Calculations on a S_Cl center in a sheet of SbSeCl (1/12 substitution) with PBEsol (remark: doubtful) yield a work function of 5.7 eV.
With r2SCAN, we obtain for a neutral V_Cu center (next to 12 Cu) in Cu₃Ag₄ (R-3m) (Ag-rich environment, 28 atoms per supercell) a formation energy of 1.4 eV.